Simulation summary

In6ZnGeN8 (P-42m, #111) | PBEsol | elastic constant C44 84.78 GPa | Poisson's ratio (Hill average) 0.320 | longitudinal speed of sound in a polycrystal 5.707 km/s | transverse speed of sound in a polycrystal 2.939 km/s | elastic Debye temperature 402.6 K
Ti6GaSn2 (P-62m, #189) | PET-MAD-S 1.6 (machine-learned potential) | elastic constant C44 71.22 GPa | Poisson's ratio (Hill average) 0.314 | longitudinal speed of sound in a polycrystal 5.350 km/s | transverse speed of sound in a polycrystal 2.784 km/s | elastic Debye temperature 352.6 K
Sr2CaInO (P4/mmm) | MACE-MPA-0 (machine-learned potential) | elastic constant C44 43.19 GPa | Poisson's ratio (Hill average) 0.224 | longitudinal speed of sound in a polycrystal 4.344 km/s | transverse speed of sound in a polycrystal 2.592 km/s | elastic Debye temperature 285.1 K
TlPbGaF6 (P3, #143) | PET-MAD-S 1.6 (machine-learned potential) | elastic constant C44 12.69 GPa | Poisson's ratio (Hill average) 0.220 | longitudinal speed of sound in a polycrystal 2.145 km/s | transverse speed of sound in a polycrystal 1.285 km/s | elastic Debye temperature 169.5 K
Mg6AlIn (P4/mmm, #123) | PET-OMat-S (machine-learned potential) | elastic constant C44 21.95 GPa | Poisson's ratio (Hill average) 0.308 | longitudinal speed of sound in a polycrystal 4.816 km/s | transverse speed of sound in a polycrystal 2.535 km/s | elastic Debye temperature 302.0 K
CsCl-type LuZn | LDA | elastic constant C44 60.77 GPa | Poisson's ratio (Hill average) 0.282 | longitudinal speed of sound in a polycrystal 3.668 km/s | transverse speed of sound in a polycrystal 2.020 km/s | elastic Debye temperature 249.9 K
TiRh2Cu (P4/mmm, #123) | PET-OMat-S (machine-learned potential) | elastic constant C44 112.8 GPa | Poisson's ratio (Hill average) 0.327 | longitudinal speed of sound in a polycrystal 5.510 km/s | transverse speed of sound in a polycrystal 2.792 km/s | elastic Debye temperature 388.8 K
HgZn2S2Te (P3m1) | PET-MAD-S 1.6 (machine-learned potential) | elastic constant C44 15.97 GPa | Poisson's ratio (Hill average) 0.341 | longitudinal speed of sound in a polycrystal 3.772 km/s | transverse speed of sound in a polycrystal 1.852 km/s | elastic Debye temperature 213.3 K
Sr2PtZn (R3m, #160) | PET-OMat-S (machine-learned potential) | elastic constant C44 11.73 GPa | Poisson's ratio (Hill average) 0.304 | longitudinal speed of sound in a polycrystal 3.231 km/s | transverse speed of sound in a polycrystal 1.714 km/s | elastic Debye temperature 175.4 K
In5As4Sb (R3m, #160) | PET-MAD-S 1.6 (machine-learned potential) | elastic constant C44 20.31 GPa | Poisson's ratio (Hill average) 0.308 | Vickers hardness (empirical estimate) 3.469 GPa | longitudinal speed of sound in a polycrystal 3.855 km/s | transverse speed of sound in a polycrystal 2.029 km/s | elastic Debye temperature 218.3 K
In4NP2As (P-4m2, #115) | PBEsol | elastic constant C44 39.52 GPa | Poisson's ratio (Hill average) 0.318 | Vickers hardness (empirical estimate) 4.657 GPa | longitudinal speed of sound in a polycrystal 4.590 km/s | transverse speed of sound in a polycrystal 2.371 km/s | elastic Debye temperature 277.6 K
In4GaAs4Sb (R3m, #160) | SevenNet-l3i5 (machine-learned potential) | elastic constant C44 17.39 GPa | Poisson's ratio (Hill average) 0.313 | Vickers hardness (empirical estimate) 2.942 GPa | longitudinal speed of sound in a polycrystal 3.680 km/s | transverse speed of sound in a polycrystal 1.919 km/s | elastic Debye temperature 206.1 K
NbMo4Pt2Rh (P-4m2, #115) | MACE-MPA-0 (machine-learned potential) | elastic constant C44 40.38 GPa | Poisson's ratio (Hill average) 0.381 | longitudinal speed of sound in a polycrystal 4.977 km/s | transverse speed of sound in a polycrystal 2.186 km/s | elastic Debye temperature 291.4 K
BaSrTe2O8 (R-3, #148) | MACE-MPA-0+D3(BJ) (machine-learned potential) | elastic constant C44 32.93 GPa | Poisson's ratio (Hill average) 0.323 | longitudinal speed of sound in a polycrystal 3.752 km/s | transverse speed of sound in a polycrystal 1.918 km/s | elastic Debye temperature 248.1 K
AgBO2 (I-42d, #122) | PET-MAD-S 1.6 (machine-learned potential) | elastic constant C44 94.22 GPa | Poisson's ratio (Hill average) 0.312 | longitudinal speed of sound in a polycrystal 6.806 km/s | transverse speed of sound in a polycrystal 3.554 km/s | elastic Debye temperature 564.4 K
chalcopyrite BeGeN2 | PET-OMAD-S (machine-learned potential) | elastic constant C44 185.4 GPa | Poisson's ratio (Hill average) 0.210 | longitudinal speed of sound in a polycrystal 8.799 km/s | transverse speed of sound in a polycrystal 5.330 km/s | elastic Debye temperature 837.4 K
In5GaSb5As (P3m1, #156) | MACE-MPA-0 (machine-learned potential) | elastic constant C44 15.99 GPa | Poisson's ratio (Hill average) 0.312 | Vickers hardness (empirical estimate) 2.800 GPa | longitudinal speed of sound in a polycrystal 3.545 km/s | transverse speed of sound in a polycrystal 1.852 km/s | elastic Debye temperature 190.4 K
LaScO2 (R-3m) | PBEsol | elastic constant C44 42.94 GPa | Poisson's ratio (Hill average) 0.319 | longitudinal speed of sound in a polycrystal 5.968 km/s | transverse speed of sound in a polycrystal 3.080 km/s | elastic Debye temperature 382.6 K
SrCuGa (P63/mmc, #194) | PET-OMAD-S (machine-learned potential) | elastic constant C44 21.27 GPa | Poisson's ratio (Hill average) 0.339 | longitudinal speed of sound in a polycrystal 3.429 km/s | transverse speed of sound in a polycrystal 1.691 km/s | elastic Debye temperature 198.0 K
Cd5OTe4 (I-4m2, #119) | PET-OMAD-S (machine-learned potential) | elastic constant C44 7.91 GPa | Poisson's ratio (Hill average) 0.402 | longitudinal speed of sound in a polycrystal 3.156 km/s | transverse speed of sound in a polycrystal 1.276 km/s | elastic Debye temperature 139.5 K
BaRuCoAs2 (I-4m2) | MACE-MPA-0 (machine-learned potential) | elastic constant C44 36.69 GPa | Poisson's ratio (Hill average) 0.294 | longitudinal speed of sound in a polycrystal 4.285 km/s | transverse speed of sound in a polycrystal 2.314 km/s | elastic Debye temperature 277.7 K
Ba3Al2WO9 (P-3m1, #164) | PET-OMat-S+D3(BJ) (machine-learned potential) | elastic constant C44 52.74 GPa | Poisson's ratio (Hill average) 0.317 | longitudinal speed of sound in a polycrystal 5.612 km/s | transverse speed of sound in a polycrystal 2.904 km/s | elastic Debye temperature 415.6 K
BaSr3Ga4Si4 (P-6m2) | PET-OMAD-S (machine-learned potential) | elastic constant C44 38.33 GPa | highest zone-centre vibration of the computed cell 360.4 cm⁻¹ | energy of mixing from SrGaSi and BaGaSi in the P-6m2 structure 4.932 meV/atom | Poisson's ratio (Hill average) 0.187 | longitudinal speed of sound in a polycrystal 4.728 km/s | transverse speed of sound in a polycrystal 2.935 km/s
NaIrSe2 (P-3m1, #164) | PET-OMat-S (machine-learned potential) | elastic constant C44 21.32 GPa | Poisson's ratio (Hill average) 0.270 | longitudinal speed of sound in a polycrystal 3.750 km/s | transverse speed of sound in a polycrystal 2.106 km/s | elastic Debye temperature 252.2 K